Simulation summary

| compound | symmetry | case | theory | result |
|---|---|---|---|---|
| zinc-blende ZnS | F-43m | temperature: 300, bands: hse06, carriers: holes, doping: 19 | AMSET (r²SCAN's bands fitted to HSE06's, with spin-orbit coupling) | ratio of POP to total scattering rate for holes in the pristine crystal at T = 300 K 82 %; polar optical phonon scattering rate of holes in the pure crystal at 300 K 64.9 per ps; thermoelectric power from AMSET for 10¹⁹ holes/cm³ at 300 K 358 μV/K |
| defect chalcopyrite HgIn₂Te₄ | - | - | AMSET without the carriers' screening of phonons (r²SCAN's bands fitted to HSE06's, with spin-orbit coupling) | ratio of POP to total scattering rate for holes in the pristine crystal at T = 300 K 90 % |
| tetragonal CuAlI₄ | No. 82 | temperature: 300, bands: hse06, carriers: holes, doping: 19 | AMSET (r²SCAN's bands fitted to HSE06's, with spin-orbit coupling) | ratio of POP to total scattering rate for holes in the pristine crystal at T = 300 K 93 %; polar optical phonon scattering rate of holes in the pure crystal at 300 K 96.2 per ps; thermoelectric power from AMSET for 10¹⁹ holes/cm³ at 300 K 385 μV/K |
| monoclinic Na₃Sc₇S₁₂ | No. 12 | temperature: 300, bands: hse06, carriers: holes, doping: 19 | AMSET (r²SCAN's bands fitted to HSE06's, with spin-orbit coupling) | ratio of POP to total scattering rate for holes in the pristine crystal at T = 300 K 93 %; polar optical phonon scattering rate of holes in the pure crystal at 300 K 69.5 per ps; thermoelectric power from AMSET for 10¹⁹ holes/cm³ at 300 K 275 μV/K |
| tetragonal LiSrN | No. 131 | temperature: 300, bands: hse06, carriers: holes, doping: 19 | AMSET without the carriers' screening of phonons (r²SCAN's bands fitted to HSE06's, with spin-orbit coupling) | ratio of POP to total scattering rate for holes in the pristine crystal at T = 300 K 96 %; polar optical phonon scattering rate of holes in the pure crystal at 300 K 66.1 per ps; AMSET electrical conductivity at 300 K for a hole concentration of 10¹⁹ cm⁻³ 17 S/cm; thermoelectric power from AMSET for 10¹⁹ holes/cm³ at 300 K 317 μV/K |
| hexagonal silver chloride | No. 194 | temperature: 300, carriers: holes, doping: 19 | r2SCAN | ratio of POP to total scattering rate for holes in the pristine crystal at T = 300 K 97 %; hole deformation potential 3.4 eV; AMSET input high-frequency relative permittivity 4.5 |
| trigonal LiRhSeS | No. 164 | temperature: 300, bands: hse06, carriers: holes, doping: 19 | AMSET without the carriers' screening of phonons (r²SCAN's bands fitted to HSE06's, with spin-orbit coupling) | ratio of POP to total scattering rate for holes in the pristine crystal at T = 300 K 88 %; polar optical phonon scattering rate of holes in the pure crystal at 300 K 30.5 per ps; thermoelectric power from AMSET for 10¹⁹ holes/cm³ at 300 K 481 μV/K |
| tetragonal ZnBe₄S₅ | No. 82 | temperature: 300, bands: hse06, carriers: holes, doping: 19 | AMSET (r²SCAN's bands fitted to HSE06's, with spin-orbit coupling) | ratio of POP to total scattering rate for holes in the pristine crystal at T = 300 K 78 %; polar optical phonon scattering rate of holes in the pure crystal at 300 K 29.9 per ps; thermoelectric power from AMSET for 10¹⁹ holes/cm³ at 300 K 356 μV/K |
| tetragonal MgBeGeSe₄ | No. 82 | temperature: 300, carriers: holes, doping: 19 | r2SCAN | ratio of POP to total scattering rate for holes in the pristine crystal at T = 300 K 89 %; hole deformation potential 1.0 eV; AMSET input high-frequency relative permittivity 6.2 |